DFT results

According to rev-vdW-DF2, the reaction AlH(CH3)2I* + ScI2* → Al(CH3)2I* + ScHI2* on Al/Sc-terminated Al3Sc(111) (remark: the barrier may be too low, as DFT didn't follow the whole path) has an Al-H separation at the saddle point for the dissociating bond of 1.91 Å, a H-Sc bond length in the transition state (forming bond) of 2.40 Å, a ν‡ (magnitude of the imaginary frequency, fixed slab) of 25 cm-1, a net adsorbate charge at the transition state from Bader analysis of -0.75 e and a zero-point energy contribution to the forward activation barrier of -0.05 eV.
At the B2GP-PLYP-D3(BJ)//ωB97X-D3(BJ) level, the gas-phase dissociative electron attachment e⁻ + PH(tBu) → PH + tBu⁻ (remark: not checked against measurements) shows a thermochemical onset at 0 K of 2.67 eV.
According to collision-limit rate theory on PBE0-D3(BJ)//ωB97X-D3(BJ), the gas-phase ligand exchange CoCp2 + AlCl3 → CoCpCl + AlCpCl2 (remark: not checked against measurements; no saddle was found, and the real rate may be far lower; needs a change of spin, so may be far slower) has a log10 of an upper bound on the rate constant in cm³ molecule⁻¹ s⁻¹ (100 °C, quartet path, high-pressure limit) of -12.9, a log10 of an upper bound on the rate constant in cm³ molecule⁻¹ s⁻¹ (200 °C, quartet path, high-pressure limit) of -11.7, a log10 of an upper bound on the rate constant in cm³ molecule⁻¹ s⁻¹ (300 °C, quartet path, high-pressure limit) of -11.0 and a log10 of an upper bound on the rate constant in cm³ molecule⁻¹ s⁻¹ (400 °C, quartet path, high-pressure limit) of -10.5.
At the hybrid DFT (HSE06) level, the point defect O_C in 4H-SiC (4H structure, neutral O_C(h), off-center configuration) (remark: from a small supercell, whose images affect the defect strongly) shows a d(O–Si) for the nearest Si atom among the neighbours of O and of its original site of 1.74 Å, a radial force constant for the shortest O–Si contact (counting Si atoms neighbouring O or its unrelaxed site) of 9.5 eV/Å², an O–Si distance for the 2nd to 3rd nearest Si atoms among the neighbors of O and of its initial site of 1.83 Å, an O–Si stretching force constant for the 2nd to 3rd nearest Si atoms among the neighbors of O and of its initial site of 4.4 eV/Å², an O–Si distance (4th nearest Si among the neighbors of O and of its original site) of 2.67 Å and an O–Si bond-stretching force constant (4th closest Si atom among the neighbours of O and of its original site) of 4.3 eV/Å².
According to DD-RSH-CAM, Mg on Zn's site in ZnInGaO4 (space group R3m) (remark: this charge state isn't settled) has a shortest Mg–O bond length, q = +2 of 1.92 Å, a displacement of Mg from the lattice site in charge state +2 of 0.38 Å, a shortest Mg–O bond length, q = +1 of 1.95 Å, a displacement of Mg from the lattice site in charge state +1 of 0.11 Å, a shortest Mg–O bond length, q = 0 of 1.99 Å and a displacement of Mg from the lattice site in charge state 0 of 0.07 Å.
At the transition-state theory on r²SCAN+rVV10 level, the reaction Hf(NO3)4 → HfN4O12* (with its ring open) at a full inhibitor layer of aniline (bound by aniline → C6H6N* + ½ H2; 2.0 per nm²) on pristine W(110) (surface cell area 1.48 nm², p = 10 Pa) (remark: not checked against measurements; from a constrained structure, not a true saddle; with estimated vibrations) shows a log10 of the fraction of impinging molecules that react at 250 °C of 0.0.
At the PBE0-D3(BJ)//ωB97X-D3(BJ) level, the gas-phase dissociation Ir(MeCp) → Ir + MeCp (remark: not checked against measurements; includes a large, rough spin-orbit shift) shows a bond dissociation energy at 0 K of 2.84 eV.
At the DFT (r2SCAN) level, N_O in amorphous In-Ga-Zn-O (In:Ga:Zn = 3:1:1) (on a host O site, original nearest neighbours Zn (2.00 Å), Zn (2.06 Å), In (2.12 Å) and In (2.21 Å)) (remark: a learned potential made the glass; not checked against measurements, and a related check on crystals missed; one site in one model) shows a (+1/-1) transition level above the valence band of 0.68 eV.